Computed values

We ran r2SCAN on HSE06 geometries on an Ag substitutional on Al in wurtzite aluminum nitride (charge 0, spin 1, about C1 symmetry, nucleus: Al with 4 N at 1.87 to 1.89 Å, 1.87 Å from the atom with the most spin, the higher in axial coupling's size of 2 such) and found that its ²⁷Al CQ is -2.68 MHz and its Voronoi atomic spin population ρ is 0.001 electrons.